Relaxed structures from a DFT study of Ge at the Σ19 (116)[1-10] symmetric tilt grain boundary in bcc Mo

They can include metastable forms and reference structures, such as a clean host or a free molecule. Learned potentials proposed many of the starting structures, and made any amorphous part.

A slab (GeMo108), relaxed in r2SCAN with the first 14 atoms held:
109
Lattice="4.4559 6.867 0 -4.4559 6.867 0 0 0 39.98" pbc="T T F"
Mo -1.113 6.954 18.646
Mo 3.343 6.954 18.646
Mo 1.115 4.88 19.193
Mo 1.115 11.747 19.193
Mo -1.113 2.616 19.312
Mo -1.113 9.483 19.312
Mo 1.115 2.745 20.704
Mo -1.113 4.949 20.741
Mo 1.115 9.612 20.704
Mo -1.113 11.816 20.741
Mo -3.341 7.062 21.288
Mo 1.115 7.062 21.288
Mo -1.113 2.389 22.086
Mo -1.113 9.256 22.086
Mo -1.113 4.176 6.503
Mo -1.113 11.043 6.503
Mo 1.115 1.932 7.002
Mo 1.115 8.799 7.002
Mo -1.113 6.521 7.426
Mo 3.343 6.521 7.426
Mo 1.115 4.432 7.797
Mo 1.115 11.299 7.797
Mo -1.113 2.313 8.278
Mo -1.112 9.18 8.278
Mo -3.34 7.001 8.818
Mo 1.115 7.001 8.818
Mo -1.113 4.841 9.399
Mo -1.113 11.708 9.399
Mo 1.115 2.673 9.899
Mo 1.115 9.54 9.899
Mo -1.113 7.361 10.408
Mo 3.343 7.361 10.408
Mo -3.341 5.189 10.886
Mo 1.115 5.188 10.886
Mo -1.113 3.01 11.397
Mo -1.113 9.877 11.397
Mo -3.341 7.709 11.909
Mo 1.115 7.709 11.909
Mo -1.113 5.548 12.442
Mo 3.343 5.548 12.442
Mo 1.115 3.386 12.955
Mo 1.115 10.254 12.955
Mo -1.113 8.075 13.438
Mo 3.343 8.075 13.438
Mo -3.341 5.917 13.976
Mo 1.115 5.917 13.976
Mo -1.113 3.744 14.471
Mo -1.113 10.611 14.471
Mo -3.341 8.431 14.96
Mo 1.115 8.431 14.96
Mo -1.113 6.265 15.512
Mo 3.343 6.265 15.512
Mo 1.115 4.112 16.024
Mo 1.115 10.979 16.024
Mo -1.113 1.9 16.449
Mo -1.113 8.767 16.449
Mo -3.341 6.627 17.088
Mo 1.115 6.627 17.088
Mo -1.113 4.501 17.548
Mo -1.113 11.368 17.548
Mo 1.115 2.259 17.934
Mo 1.115 9.126 17.933
Mo 1.115 4.636 22.433
Mo 1.115 11.504 22.433
Mo -1.113 6.748 22.876
Mo 3.343 6.748 22.876
Mo 1.115 2.021 23.544
Mo 1.115 8.888 23.543
Mo -1.114 4.235 23.962
Mo -1.113 11.102 23.962
Mo -3.341 6.386 24.46
Mo 1.115 6.384 24.461
Mo -1.115 8.545 25.034
Mo 3.344 8.545 25.034
Mo 1.115 3.863 25.512
Mo 1.115 10.729 25.512
Mo -1.114 6.035 26.004
Mo 3.343 6.035 26.004
Mo -3.341 8.194 26.546
Mo 1.115 8.191 26.536
Mo -1.114 3.506 27.031
Mo -1.112 10.373 27.031
Mo -3.341 5.67 27.537
Mo 1.115 5.666 27.541
Mo -1.115 7.821 28.079
Mo 3.344 7.821 28.079
Mo 1.114 3.124 28.591
Mo 1.115 9.994 28.577
Mo -1.114 5.298 29.1
Mo 3.343 5.298 29.1
Mo -3.341 7.457 29.598
Mo 1.114 7.467 29.56
Mo -1.124 2.781 30.091
Mo -1.103 9.647 30.091
Mo 1.114 4.975 30.601
Mo 1.114 11.809 30.579
Mo -1.123 7.109 31.169
Mo 3.352 7.109 31.169
Mo 1.114 2.444 31.674
Mo 1.114 9.287 31.668
Mo -1.105 4.547 32.172
Mo -1.122 11.414 32.172
Mo 1.114 6.72 32.543
Mo -3.342 6.633 32.629
Mo -1.123 2.09 33.047
Mo -1.104 8.957 33.047
Mo 1.114 4.247 33.495
Mo 1.114 11.052 33.483
Ge 1.114 1.74 34.331

A slab (GeMo107), relaxed in r2SCAN with the first 14 atoms held:
108
Lattice="4.4559 6.867 0 -4.4559 6.867 0 0 0 39.98" pbc="T T F"
Mo -1.113 6.954 18.646
Mo 3.343 6.954 18.646
Mo 1.115 4.88 19.193
Mo 1.115 11.747 19.193
Mo -1.113 2.616 19.312
Mo -1.113 9.483 19.312
Mo 1.115 2.745 20.704
Mo -1.113 4.949 20.741
Mo 1.115 9.612 20.704
Mo -1.113 11.816 20.741
Mo -3.341 7.062 21.288
Mo 1.115 7.062 21.288
Mo -1.113 2.389 22.086
Mo -1.113 9.256 22.086
Mo -1.113 4.192 6.5
Mo -1.113 11.059 6.5
Mo 1.115 1.948 6.999
Mo 1.115 8.815 6.999
Mo -1.113 6.537 7.424
Mo 3.343 6.537 7.424
Mo 1.115 4.448 7.795
Mo 1.115 11.315 7.795
Mo -1.113 2.329 8.275
Mo -1.113 9.196 8.275
Mo -3.341 7.016 8.816
Mo 1.115 7.016 8.816
Mo -1.113 4.856 9.397
Mo -1.113 11.723 9.397
Mo 1.115 2.688 9.897
Mo 1.115 9.555 9.897
Mo -1.113 7.375 10.406
Mo 3.343 7.375 10.406
Mo -3.341 5.203 10.884
Mo 1.115 5.202 10.884
Mo -1.113 3.023 11.396
Mo -1.113 9.89 11.396
Mo -3.341 7.722 11.907
Mo 1.115 7.722 11.907
Mo -1.113 5.56 12.44
Mo 3.343 5.56 12.44
Mo 1.115 3.398 12.953
Mo 1.115 10.265 12.953
Mo -1.113 8.085 13.436
Mo 3.343 8.085 13.436
Mo -3.341 5.926 13.975
Mo 1.115 5.926 13.975
Mo -1.113 3.753 14.469
Mo -1.113 10.62 14.47
Mo -3.341 8.439 14.959
Mo 1.115 8.439 14.959
Mo -1.113 6.273 15.511
Mo 3.343 6.273 15.511
Mo 1.115 4.118 16.023
Mo 1.115 10.985 16.023
Mo -1.113 1.906 16.448
Mo -1.113 8.773 16.448
Mo -3.341 6.632 17.088
Mo 1.115 6.632 17.088
Mo -1.113 4.505 17.547
Mo -1.113 11.372 17.549
Mo 1.115 2.263 17.933
Mo 1.115 9.13 17.933
Mo 1.116 4.637 22.43
Mo 1.115 11.504 22.43
Mo -1.113 6.747 22.876
Mo 3.343 6.746 22.875
Mo 1.116 2.02 23.543
Mo 1.115 8.887 23.543
Mo -1.112 4.236 23.957
Mo -1.112 11.1 23.965
Mo -3.341 6.386 24.459
Mo 1.116 6.386 24.459
Mo -1.112 8.546 25.029
Mo 3.343 8.544 25.034
Mo 1.117 3.864 25.507
Mo 1.114 10.731 25.507
Mo -1.112 6.036 26.004
Mo 3.344 6.035 26.001
Mo -3.339 8.194 26.544
Mo 1.115 8.194 26.544
Mo -1.112 3.503 27.024
Mo -1.112 10.365 27.053
Mo -3.339 5.664 27.541
Mo 1.115 5.664 27.541
Mo -1.112 7.82 28.07
Mo 3.344 7.821 28.078
Mo 1.123 3.128 28.577
Mo 1.109 9.995 28.577
Mo -1.112 5.299 29.09
Mo 3.344 5.305 29.093
Mo -3.344 7.483 29.57
Mo 1.12 7.483 29.57
Mo -1.112 2.812 30.072
Mo -1.112 9.641 30.145
Mo 1.111 4.97 30.591
Mo 1.121 11.837 30.591
Mo -1.112 7.089 31.142
Mo 3.344 7.115 31.161
Mo 1.077 2.437 31.673
Mo 1.155 9.303 31.673
Mo -1.112 11.485 32.144
Mo -1.112 4.538 32.225
Mo -3.313 6.636 32.575
Mo 1.089 6.636 32.575
Mo -1.112 2.04 32.968
Ge -1.112 8.924 33.078
Mo 1.162 4.262 33.456
Mo 1.07 11.129 33.456
